{"compound": "Mn at the coincidence interface of Ru(0001) with TiN(001)", "system": "one solute atom per 1.01 nm², matched at 16:11 surface cells, rotated by 4.3°, TiN strained by 3.1% and -0.2%", "method": "PBEsol", "remark": "not checked against measurements; an idealized interface, with no sites tried inside the TiN", "segregation energy from a substitutional site in bulk Ru (negative if bound) (most stable site) [eV]": -0.28}
{"compound": "Pd-doped (202̄1)[12̄10] symmetric tilt GB in hcp Ru", "system": "solute coverage of one atom per 0.72 nm²", "method": "RPBE", "remark": "the same calculation in r2SCAN missed its lab check", "segregation energy from a substitutional site in bulk Ru (negative if bound) (most stable site) [eV]": -0.55}
{"compound": "Ti at the coincidence interface of Ru(0001) with O-terminated α-quartz SiO2(0001)", "system": "one solute atom per 0.82 nm², matched at 13:4 surface cells, rotated by 13.9°, SiO2 strained by -0.9% and -0.9%", "method": "r²SCAN", "remark": "not checked against measurements; an idealized interface, with no sites tried inside the SiO2", "segregation energy from a substitutional site in bulk Ru (negative if bound) (most stable site) [eV]": -3.42}
{"compound": "chlorine at the coincidence-lattice interface between Ru(0001) and the N-terminated (0001̄) face of wurtzite-structure AlN", "system": "solute replacing Ru, d = 1.0 Å from the interface plane, solute density 1/0.76 nm⁻², coincidence cell 4:3, twist 30°, ε(AlN) = 0.5%, 0.5%", "method": "r²SCAN", "remark": "not checked against measurements; an idealized interface, with no sites tried inside the AlN", "segregation energy from a substitutional site in bulk Ru (negative if bound) [eV]": -1.76}